Simulation summary

The nearest metal to an H on metal at an O vacancy holding one H (charge +1) in amorphous In-Ga-Zn oxide (In:Ga:Zn = 1:2:1) was studied in r2SCAN ΔSCF (remark: not checked against measurements; a learned potential made the glass; some sites include a lasting rearrangement of the glass), where its scatter (1σ) of the core-level Ga 2p binding-energy shift (over 18 sites where that is Ga) equals 0.19 eV and its scatter (1σ) of the core-level Zn 2p binding-energy shift (over 4 sites where that is Zn) equals 0.35 eV. An O atom (bonded to 4 In; 3.14 Å from the defect) at an O vacancy (charge 0; the missing O was bonded to 2 In and 1 Zn; nearest metals Zn at 1.7 Å, In at 2.1 Å, In at 2.5 Å, Zn at 2.7 Å and In at 3.0 Å) in In-Zn-O in the amorphous phase (In:Zn at. ratio 5:1) was studied in r2SCAN meta-GGA (remark: not checked against measurements; a learned potential made the glass; it may ionize in a larger cell; with the core hole its sign may differ), where its initial-state O 1s binding-energy shift (relative to its element's mean in the defect-free film) equals -0.30 eV and its initial-state O 1s binding-energy shift (relative to the same atom without the defect) equals -0.26 eV. Within r2SCAN+rVV10 on rescaled rev-vdW-DF2 geometries, Ir_Si in CoSi(100) (Co/Si-terminated, site depth 3.0 Å) (remark: the same calculation in rev-vdW-DF2 missed its lab check on pure metals; the slab may have a lower magnetic state) is found to have a segregation energy (from the like site 4.4 Å deep, negative if this site is favored) of -0.10 eV. Interstitial P in zinc-blende GeSi (F-43m) (ordered model, charge +1) was studied in PBEsol (partly with r2SCAN force constants) + T-matrix (remark: not checked against measurements; from a small supercell, whose images affect the defect strongly; the real, disordered material conducts heat much less well; the force constants are rough), where its lowest resonant phonon-scattering frequency (sharp or broad, from the scattering phase shifts) equals 1.9 THz. Within HSE06 hybrid DFT, Zn on Al's site next to Zn on Al's site in α-Al2O3 (R-3c) (charge -1, spin 1/2, about C1 symmetry, nucleus: O with 3 Al at 1.82 to 1.92 Å and 1 Zn at 1.95 Å, 2.65 Å from the atom with the most spin) (remark: HSE06, which gave the structure, may spread the hole too far) is found to have an isotropic ¹⁷O hyperfine coupling a of -3.94 MHz, an axial ¹⁷O hyperfine coupling b (A∥ = a + 2b) of -5.34 MHz, a quadrupole coupling eQVzz/h of ¹⁷O of 2.36 MHz, a field-gradient asymmetry η of 0.53, a net spin on the atom (in its Voronoi cell) of 0.028 electrons and a net s spin on the atom (in its PAW sphere) of 0.001 electrons. A Be_W center in W (#223) (lowest-energy inequivalent site) was studied in optB86b-vdW on r2SCAN geometries (remark: not checked against measurements), where its solution energy (against bulk Be) equals 0.99 eV. the protolytic cleavage of a ligand from VCl4 by (CH3)2NNH2 yielding V(CH3N(CH3)NH)Cl3 and HCl in the gas phase was studied in PBE0-D3(BJ)//ωB97X-D3(BJ) (remark: the same calculation in ωB97M-V missed its lab check on activation energies), where its activation enthalpy at 298 K (from separated reactants, doublet path) equals -30.3 kJ/mol. Within r2SCAN+rVV10, a monolayer of NbOI2-structured TaOFCl with its F above and its Cl below (geometry optimization started from a polar phase) (remark: this method missed its lab check; it has no polar well) is found to have a polar displacement of the metals along the metal-oxygen chain axis of 0.000 Å.